{"compound": "rutile TiO2 with 2 Ti replaced by Al and 1 oxygen vacancy in a supercell of 16 formula units", "system": "(110) layer lattice-matched by strain to RuO2, lowest in energy of the arrangements tried, Cm space group", "method": "PBEsol", "remark": "not checked against measurements; the rutile cell can't hold a distortion that may lower it; for one orientation of the dopants", "energy cost of straining the stress-free cell [meV per formula unit]": 81.6, "average in-plane stress σ_avg (> 0 for tension) [GPa]": 5.0, "in-plane epitaxial strain applied through basal lattice constant a (positive for tension) [%]": -2.48, "film in-plane strain set through cell parameter c (positive in tension) [%]": 5.49}
{"compound": "Al2Sc intermetallic", "space_group": "Fd-3m, cubic", "system": "V_Al-V_Sc divacancy", "method": "r2SCAN", "remark": "this method missed its lab check on diffusion in compounds", "effective defect formation energy in the stoichiometric compound at 300 °C [eV]": 3.38}
{"compound": "surface-hydroxylated m-ZrO2(-111) (4.5 OH_br/nm²)", "system": "surface Zr atom (bonded to 6 O, and to C of the adsorbate; 1.6 Å below the adsorbate-free surface's top heavy atom) beside the adsorbed product of the step OH* + aniline → NHPh* + H2O, surface coverage 0.75 nm⁻²", "method": "r2SCAN ΔSCF on r2SCAN+rVV10 geometries", "remark": "its lab check passed, but had no case like this; its calibration, in a metal, may not carry over; the product may have lower forms; less sure for a transition metal in a compound", "E_B(Zr 3d5/2) (adsorbate-free surface E_vac = 0, calibrated to one experimental line) [eV]": 185.76}
{"compound": "isolated Co adatom on Ru(0001) with 25% Si in the top layer", "method": "PBEsol", "remark": "the added element's arrangement is assumed", "d_min(adatom–Si) at the lowest-energy adsorption site [Å]": 2.19, "height above the topmost atom of the clean surface at the most stable adsorption site [Å]": 1.36, "Bader charge at the preferred adsorption site [e]": -0.16, "Hirshfeld spin moment (absolute value) of the adsorbed atom at its global-minimum adsorption site [μB]": 1.17}